We ran DD-PBE0 + transition-state theory with r2SCAN prefactors on O vacancy in low-density a-InGaZnO4 (density 4.75 g/cm³) (168-atom sample no. 6) (remark: a learned potential made the glass; not checked against measurements) and found that its log10 of the defect's diffusivity in cm²/s (charge +2, at 100 °C) is -27.0, its log10 of the defect's diffusivity in cm²/s (charge +2, at 200 °C) is -21.4, its log10 of the defect's diffusivity in cm²/s (charge +2, at 300 °C) is -17.7 and its log10 of the defect's diffusivity in cm²/s (charge +2, at 400 °C) is -15.2. When oxygen vacancy in amorphous Ga–Zn–O (Ga:Zn = 1:1) (162-atom sample no. 1) is calculated with HISS + transition-state theory with r2SCAN prefactors (remark: a learned potential made the glass; not checked against measurements; the highest saddle's energy is only estimated), the log10 of the defect's diffusivity in cm²/s (charge +2, at 100 °C) is -28.7, the log10 of the defect's diffusivity in cm²/s (charge +2, at 200 °C) is -23.0, the log10 of the defect's diffusivity in cm²/s (charge +2, at 300 °C) is -19.3 and the log10 of the defect's diffusivity in cm²/s (charge +2, at 400 °C) is -16.7. When oxygen vacancy in amorphous In–Zn–O (In:Zn = 5:1) (mean over samples) is calculated with HSE06 (relaxed in HSE06) + transition-state theory with r2SCAN prefactors (remark: a learned potential made the glass; not checked against measurements), the log10 of the defect's diffusivity in cm²/s (at 100 °C, Fermi level at the conduction band minimum, with trapping at charge 0) is -17.1, the log10 of the defect's diffusivity in cm²/s (at 200 °C, Fermi level at the conduction band minimum, with trapping at charge 0) is -13.8, the log10 of the defect's diffusivity in cm²/s (at 300 °C, Fermi level at the conduction band minimum, with trapping at charge 0) is -11.6 and the log10 of the defect's diffusivity in cm²/s (at 400 °C, Fermi level at the conduction band minimum, with trapping at charge 0) is -10.1. We ran DD-PBE0 + transition-state theory with r2SCAN prefactors on oxygen vacancy (V_O) in amorphous indium gallium zinc oxide with In:Ga:Zn = 2:1:1 (171-atom sample no. 6) (remark: a learned potential made the glass; not checked against measurements) and found that its log10 of the defect's diffusivity in cm²/s (charge +2, at 100 °C) is -17.5, its log10 of the defect's diffusivity in cm²/s (charge +2, at 200 °C) is -14.4, its log10 of the defect's diffusivity in cm²/s (charge +2, at 300 °C) is -12.3 and its log10 of the defect's diffusivity in cm²/s (charge +2, at 400 °C) is -10.9. When interstitial H in amorphous In-Ga-Zn-O with an In:Ga:Zn atomic ratio of 2:2:1 (168-atom sample no. 4) is calculated with HISS + transition-state theory with r2SCAN prefactors (remark: a learned potential made the glass; the activation energy is too high, to judge by measurements), the log10 of the defect's diffusivity in cm²/s (charge +1, at 100 °C) is -20.3, the log10 of the defect's diffusivity in cm²/s (charge +1, at 200 °C) is -16.3, the log10 of the defect's diffusivity in cm²/s (charge +1, at 300 °C) is -13.7 and the log10 of the defect's diffusivity in cm²/s (charge +1, at 400 °C) is -11.8. When oxygen vacancy (V_O) in amorphous indium gallium zinc oxide with In:Ga:Zn = 4:1:1 (174-atom sample no. 3) is calculated with HSE06 + transition-state theory with r2SCAN prefactors (remark: a learned potential made the glass; not checked against measurements), the log10 of the defect's diffusivity in cm²/s (charge +2, at 100 °C) is -15.9, the log10 of the defect's diffusivity in cm²/s (charge +2, at 200 °C) is -13.0, the log10 of the defect's diffusivity in cm²/s (charge +2, at 300 °C) is -11.1 and the log10 of the defect's diffusivity in cm²/s (charge +2, at 400 °C) is -9.9. We ran DD-PBE0 + transition-state theory with r2SCAN prefactors on oxygen vacancy in amorphous In–Zn–O (In:Zn = 1:3) (153-atom sample no. 7) (remark: a learned potential made the glass; not checked against measurements; corrected for the glass's own relaxation) and found that its log10 of the defect's diffusivity in cm²/s (charge +2, at 100 °C) is -18.5, its log10 of the defect's diffusivity in cm²/s (charge +2, at 200 °C) is -15.0, its log10 of the defect's diffusivity in cm²/s (charge +2, at 300 °C) is -12.7 and its log10 of the defect's diffusivity in cm²/s (charge +2, at 400 °C) is -11.2. We ran HISS + transition-state theory with r2SCAN prefactors on oxygen vacancy (V_O) in amorphous indium gallium zinc oxide with In:Ga:Zn = 1:1:4 (156-atom sample no. 2) (remark: a learned potential made the glass; not checked against measurements; corrected for the glass's own relaxation) and found that its log10 of the defect's diffusivity in cm²/s (at 400 °C, Fermi level at the conduction band minimum, with trapping at charge 0) is -13.3. When H at an interstitial site in amorphous In-Zn oxide (In:Zn = 1:5 at. ratio) (150-atom sample no. 1) is calculated with HSE06 + transition-state theory with r2SCAN prefactors (remark: a learned potential made the glass; the activation energy is too high, to judge by measurements), the log10 of the defect's diffusivity in cm²/s (charge +1, at 100 °C) is -17.8, the log10 of the defect's diffusivity in cm²/s (charge +1, at 200 °C) is -14.2, the log10 of the defect's diffusivity in cm²/s (charge +1, at 300 °C) is -11.9 and the log10 of the defect's diffusivity in cm²/s (charge +1, at 400 °C) is -10.3. We ran HSE06 + transition-state theory with r2SCAN prefactors on interstitial H in amorphous Ga-Zn oxide (Ga:Zn = 5:1) (174-atom sample no. 5) (remark: a learned potential made the glass; the activation energy is too high, to judge by measurements) and found that its log10 of the defect's diffusivity in cm²/s (at 100 °C, Fermi level at the conduction band minimum, with trapping at charge -1) is -17.5, its log10 of the defect's diffusivity in cm²/s (at 200 °C, Fermi level at the conduction band minimum, with trapping at charge -1) is -14.2, its log10 of the defect's diffusivity in cm²/s (at 300 °C, Fermi level at the conduction band minimum, with trapping at charge -1) is -12.1 and its log10 of the defect's diffusivity in cm²/s (at 400 °C, Fermi level at the conduction band minimum, with trapping at charge -1) is -10.6. We ran HSE06 (relaxed in HSE06) + transition-state theory with r2SCAN prefactors on an O vacancy in amorphous In-Ga-Zn oxide (In:Ga:Zn = 1:3:2) (168-atom sample no. 4) (remark: a learned potential made the glass; not checked against measurements; corrected for the glass's own relaxation) and found that its log10 of the defect's diffusivity in cm²/s (at 100 °C, Fermi level at the conduction band minimum, with trapping at charge 0) is -25.8, its log10 of the defect's diffusivity in cm²/s (at 200 °C, Fermi level at the conduction band minimum, with trapping at charge 0) is -20.5, its log10 of the defect's diffusivity in cm²/s (at 300 °C, Fermi level at the conduction band minimum, with trapping at charge 0) is -17.0 and its log10 of the defect's diffusivity in cm²/s (at 400 °C, Fermi level at the conduction band minimum, with trapping at charge 0) is -14.5. When interstitial H in amorphous In-Ga-Zn oxide (In:Ga:Zn = 4:2:3) (mean over samples) is calculated with HSE06 (relaxed in HSE06) + transition-state theory with r2SCAN prefactors (remark: a learned potential made the glass; the activation energy is too high, to judge by measurements), the log10 of the defect's diffusivity in cm²/s (at 100 °C, Fermi level at the conduction band minimum, with trapping at charge -1) is -20.1, the log10 of the defect's diffusivity in cm²/s (at 200 °C, Fermi level at the conduction band minimum, with trapping at charge -1) is -15.9, the log10 of the defect's diffusivity in cm²/s (at 300 °C, Fermi level at the conduction band minimum, with trapping at charge -1) is -13.2 and the log10 of the defect's diffusivity in cm²/s (at 400 °C, Fermi level at the conduction band minimum, with trapping at charge -1) is -11.4. We ran HISS + transition-state theory with r2SCAN prefactors on H at an interstitial site in amorphous In-Ga oxide (In:Ga = 1:2 at. ratio) (180-atom sample no. 1) (remark: a learned potential made the glass; the activation energy is too high, to judge by measurements) and found that its log10 of the defect's diffusivity in cm²/s (at 100 °C, Fermi level at the conduction band minimum, with trapping at charge -1) is -22.8, its log10 of the defect's diffusivity in cm²/s (at 200 °C, Fermi level at the conduction band minimum, with trapping at charge -1) is -18.2, its log10 of the defect's diffusivity in cm²/s (at 300 °C, Fermi level at the conduction band minimum, with trapping at charge -1) is -15.2 and its log10 of the defect's diffusivity in cm²/s (at 400 °C, Fermi level at the conduction band minimum, with trapping at charge -1) is -13.1. We ran HSE06 (relaxed in HSE06) + transition-state theory with r2SCAN prefactors on oxygen vacancy (V_O) in amorphous indium gallium zinc oxide with In:Ga:Zn = 1:4:1 (174-atom sample no. 5) (remark: a learned potential made the glass; not checked against measurements) and found that its log10 of the defect's diffusivity in cm²/s (at 100 °C, Fermi level at the conduction band minimum, with trapping at charge 0) is -27.5, its log10 of the defect's diffusivity in cm²/s (at 200 °C, Fermi level at the conduction band minimum, with trapping at charge 0) is -21.8, its log10 of the defect's diffusivity in cm²/s (at 300 °C, Fermi level at the conduction band minimum, with trapping at charge 0) is -18.1 and its log10 of the defect's diffusivity in cm²/s (at 400 °C, Fermi level at the conduction band minimum, with trapping at charge 0) is -15.5. When interstitial H in amorphous In-Ga-Zn-O with an In:Ga:Zn atomic ratio of 2:3:1 (174-atom sample no. 5) is calculated with HISS + transition-state theory with r2SCAN prefactors (remark: a learned potential made the glass; the activation energy is too high, to judge by measurements; the highest saddle's energy is only estimated), the log10 of the defect's diffusivity in cm²/s (charge +1, at 100 °C) is -23.7, the log10 of the defect's diffusivity in cm²/s (charge +1, at 200 °C) is -18.9, the log10 of the defect's diffusivity in cm²/s (charge +1, at 300 °C) is -15.8 and the log10 of the defect's diffusivity in cm²/s (charge +1, at 400 °C) is -13.6. We ran r2SCAN + transition-state theory on oxygen vacancy in amorphous Ga–Zn–O (Ga:Zn = 1:2) (156-atom sample no. 4) (remark: a learned potential made the glass; not checked against measurements) and found that its log10 of the defect's diffusivity in cm²/s (charge +2, at 100 °C) is -25.3, its log10 of the defect's diffusivity in cm²/s (charge +2, at 200 °C) is -19.7, its log10 of the defect's diffusivity in cm²/s (charge +2, at 300 °C) is -16.1 and its log10 of the defect's diffusivity in cm²/s (charge +2, at 400 °C) is -13.6. We ran DD-PBE0 + transition-state theory with r2SCAN prefactors on oxygen vacancy (V_O) in amorphous indium gallium zinc oxide with In:Ga:Zn = 3:1:2 (168-atom sample no. 5) (remark: a learned potential made the glass; not checked against measurements; the highest saddle's energy is only estimated) and found that its log10 of the defect's diffusivity in cm²/s (at 100 °C, Fermi level at the conduction band minimum, with trapping at charge 0) is -17.6, its log10 of the defect's diffusivity in cm²/s (at 200 °C, Fermi level at the conduction band minimum, with trapping at charge 0) is -14.0, its log10 of the defect's diffusivity in cm²/s (at 300 °C, Fermi level at the conduction band minimum, with trapping at charge 0) is -11.7 and its log10 of the defect's diffusivity in cm²/s (at 400 °C, Fermi level at the conduction band minimum, with trapping at charge 0) is -10.1. We ran HISS + transition-state theory with r2SCAN prefactors on interstitial H in amorphous In-Ga-Zn-O with an In:Ga:Zn atomic ratio of 1:1:2 (162-atom sample no. 2) (remark: a learned potential made the glass; the activation energy is too high, to judge by measurements) and found that its log10 of the defect's diffusivity in cm²/s (at 100 °C, Fermi level at the conduction band minimum, with trapping at charge -1) is -22.5, its log10 of the defect's diffusivity in cm²/s (at 200 °C, Fermi level at the conduction band minimum, with trapping at charge -1) is -18.0, its log10 of the defect's diffusivity in cm²/s (at 300 °C, Fermi level at the conduction band minimum, with trapping at charge -1) is -15.0 and its log10 of the defect's diffusivity in cm²/s (at 400 °C, Fermi level at the conduction band minimum, with trapping at charge -1) is -12.9. When H at an interstitial site in amorphous In-Ga oxide (In:Ga = 2:1 at. ratio) (180-atom sample no. 1) is calculated with r2SCAN + transition-state theory (remark: a learned potential made the glass; the activation energy is too high, to judge by measurements), the log10 of the defect's diffusivity in cm²/s (charge +1, at 100 °C) is -19.5, the log10 of the defect's diffusivity in cm²/s (charge +1, at 200 °C) is -15.7, the log10 of the defect's diffusivity in cm²/s (charge +1, at 300 °C) is -13.1 and the log10 of the defect's diffusivity in cm²/s (charge +1, at 400 °C) is -11.3. When oxygen vacancy (V_O) in amorphous indium gallium zinc oxide with In:Ga:Zn = 5:1:6 (162-atom sample no. 7) is calculated with HISS + transition-state theory with r2SCAN prefactors (remark: a learned potential made the glass; not checked against measurements; the highest saddle's energy is only estimated; corrected for the glass's own relaxation), the log10 of the defect's diffusivity in cm²/s (charge +2, at 100 °C) is -20.7, the log10 of the defect's diffusivity in cm²/s (charge +2, at 200 °C) is -16.8, the log10 of the defect's diffusivity in cm²/s (charge +2, at 300 °C) is -14.3 and the log10 of the defect's diffusivity in cm²/s (charge +2, at 400 °C) is -12.4. When oxygen vacancy (V_O) in amorphous indium gallium zinc oxide with In:Ga:Zn = 3:1:1 (168-atom sample no. 7) is calculated with HSE06 + transition-state theory with r2SCAN prefactors (remark: a learned potential made the glass; not checked against measurements; the highest saddle's energy is only estimated; corrected for the glass's own relaxation), the log10 of the defect's diffusivity in cm²/s (charge +2, at 100 °C) is -12.8, the log10 of the defect's diffusivity in cm²/s (charge +2, at 200 °C) is -10.5, the log10 of the defect's diffusivity in cm²/s (charge +2, at 300 °C) is -9.0 and the log10 of the defect's diffusivity in cm²/s (charge +2, at 400 °C) is -8.0. We ran r2SCAN + transition-state theory on interstitial H in amorphous In-Ga-Zn-O with an In:Ga:Zn atomic ratio of 3:2:1 (174-atom sample no. 1) (remark: a learned potential made the glass; the activation energy is too high, to judge by measurements) and found that its log10 of the defect's diffusivity in cm²/s (charge +1, at 100 °C) is -17.2, its log10 of the defect's diffusivity in cm²/s (charge +1, at 200 °C) is -13.8, its log10 of the defect's diffusivity in cm²/s (charge +1, at 300 °C) is -11.6 and its log10 of the defect's diffusivity in cm²/s (charge +1, at 400 °C) is -10.0. We ran HSE06 (relaxed in HSE06) + transition-state theory with r2SCAN prefactors on interstitial H in amorphous Ga-Zn oxide (Ga:Zn = 2:1) (168-atom sample no. 7) (remark: a learned potential made the glass; the activation energy is too high, to judge by measurements) and found that its log10 of the defect's diffusivity in cm²/s (charge +1, at 100 °C) is -17.1, its log10 of the defect's diffusivity in cm²/s (charge +1, at 200 °C) is -13.9, its log10 of the defect's diffusivity in cm²/s (charge +1, at 300 °C) is -11.8 and its log10 of the defect's diffusivity in cm²/s (charge +1, at 400 °C) is -10.2. When an O vacancy in amorphous In-Ga oxide (In:Ga = 3:1) (180-atom sample no. 6) is calculated with HISS + transition-state theory with r2SCAN prefactors (remark: a learned potential made the glass; not checked against measurements; corrected for the glass's own relaxation), the log10 of the defect's diffusivity in cm²/s (charge +2, at 100 °C) is -18.9, the log10 of the defect's diffusivity in cm²/s (charge +2, at 200 °C) is -15.1, the log10 of the defect's diffusivity in cm²/s (charge +2, at 300 °C) is -12.7 and the log10 of the defect's diffusivity in cm²/s (charge +2, at 400 °C) is -11.0. We ran HISS + transition-state theory with r2SCAN prefactors on oxygen vacancy (V_O) in amorphous indium gallium zinc oxide with In:Ga:Zn = 1:2:1 (171-atom sample no. 5) (remark: a learned potential made the glass; not checked against measurements; corrected for the glass's own relaxation) and found that its log10 of the defect's diffusivity in cm²/s (at 100 °C, Fermi level at the conduction band minimum, with trapping at charge 0) is -39.3, its log10 of the defect's diffusivity in cm²/s (at 200 °C, Fermi level at the conduction band minimum, with trapping at charge 0) is -31.0, its log10 of the defect's diffusivity in cm²/s (at 300 °C, Fermi level at the conduction band minimum, with trapping at charge 0) is -25.5 and its log10 of the defect's diffusivity in cm²/s (at 400 °C, Fermi level at the conduction band minimum, with trapping at charge 0) is -21.6. When interstitial H in amorphous In-Ga-Zn-O with an In:Ga:Zn atomic ratio of 1:3:6 (154-atom sample no. 7) is calculated with DD-PBE0 + transition-state theory with r2SCAN prefactors (remark: a learned potential made the glass; the activation energy is too high, to judge by measurements), the log10 of the defect's diffusivity in cm²/s (at 100 °C, Fermi level at the conduction band minimum, with trapping at charge -1) is -22.0, the log10 of the defect's diffusivity in cm²/s (at 200 °C, Fermi level at the conduction band minimum, with trapping at charge -1) is -17.6, the log10 of the defect's diffusivity in cm²/s (at 300 °C, Fermi level at the conduction band minimum, with trapping at charge -1) is -14.7 and the log10 of the defect's diffusivity in cm²/s (at 400 °C, Fermi level at the conduction band minimum, with trapping at charge -1) is -12.6. When oxygen vacancy in amorphous In–Zn–O (In:Zn = 1:1) (mean over samples) is calculated with HSE06 (relaxed in HSE06) + transition-state theory with r2SCAN prefactors (remark: a learned potential made the glass; not checked against measurements), the log10 of the defect's diffusivity in cm²/s (charge +2, at 100 °C) is -18.3, the log10 of the defect's diffusivity in cm²/s (charge +2, at 200 °C) is -14.9, the log10 of the defect's diffusivity in cm²/s (charge +2, at 300 °C) is -12.6 and the log10 of the defect's diffusivity in cm²/s (charge +2, at 400 °C) is -11.1. When oxygen vacancy (V_O) in amorphous indium gallium zinc oxide with In:Ga:Zn = 2:1:3 (162-atom sample no. 6) is calculated with DD-PBE0 + transition-state theory with r2SCAN prefactors (remark: a learned potential made the glass; not checked against measurements), the log10 of the defect's diffusivity in cm²/s (charge +2, at 100 °C) is -19.1, the log10 of the defect's diffusivity in cm²/s (charge +2, at 200 °C) is -15.3, the log10 of the defect's diffusivity in cm²/s (charge +2, at 300 °C) is -12.9 and the log10 of the defect's diffusivity in cm²/s (charge +2, at 400 °C) is -11.3. We ran HSE06 + transition-state theory with r2SCAN prefactors on oxygen vacancy in amorphous Ga–Zn–O (Ga:Zn = 1:5) (mean over samples) (remark: a learned potential made the glass; not checked against measurements) and found that its log10 of the defect's diffusivity in cm²/s (at 100 °C, Fermi level at the conduction band minimum, with trapping at charge 0) is -24.3, its log10 of the defect's diffusivity in cm²/s (at 200 °C, Fermi level at the conduction band minimum, with trapping at charge 0) is -19.4, its log10 of the defect's diffusivity in cm²/s (at 300 °C, Fermi level at the conduction band minimum, with trapping at charge 0) is -16.2 and its log10 of the defect's diffusivity in cm²/s (at 400 °C, Fermi level at the conduction band minimum, with trapping at charge 0) is -14.0. We ran r2SCAN + transition-state theory on oxygen vacancy in amorphous In–Zn–O (In:Zn = 1:2) (156-atom sample no. 5) (remark: a learned potential made the glass; not checked against measurements) and found that its log10 of the defect's diffusivity in cm²/s (charge +2, at 100 °C) is -15.3, its log10 of the defect's diffusivity in cm²/s (charge +2, at 200 °C) is -12.4, its log10 of the defect's diffusivity in cm²/s (charge +2, at 300 °C) is -10.6 and its log10 of the defect's diffusivity in cm²/s (charge +2, at 400 °C) is -9.3. When interstitial H in amorphous In-Ga-Zn oxide (In:Ga:Zn = 2:1:2) (mean over samples) is calculated with HSE06 (relaxed in HSE06) + transition-state theory with r2SCAN prefactors (remark: a learned potential made the glass; the activation energy is too high, to judge by measurements), the log10 of the defect's diffusivity in cm²/s (at 100 °C, Fermi level at the conduction band minimum, with trapping at charge -1) is -18.3, the log10 of the defect's diffusivity in cm²/s (at 200 °C, Fermi level at the conduction band minimum, with trapping at charge -1) is -14.7, the log10 of the defect's diffusivity in cm²/s (at 300 °C, Fermi level at the conduction band minimum, with trapping at charge -1) is -12.3 and the log10 of the defect's diffusivity in cm²/s (at 400 °C, Fermi level at the conduction band minimum, with trapping at charge -1) is -10.7. When oxygen vacancy in amorphous In–Ga–O (In:Ga = 1:1) (180-atom sample no. 5) is calculated with HISS + transition-state theory with r2SCAN prefactors (remark: a learned potential made the glass; not checked against measurements), the log10 of the defect's diffusivity in cm²/s (charge +2, at 100 °C) is -15.1, the log10 of the defect's diffusivity in cm²/s (charge +2, at 200 °C) is -12.4, the log10 of the defect's diffusivity in cm²/s (charge +2, at 300 °C) is -10.6 and the log10 of the defect's diffusivity in cm²/s (charge +2, at 400 °C) is -9.4.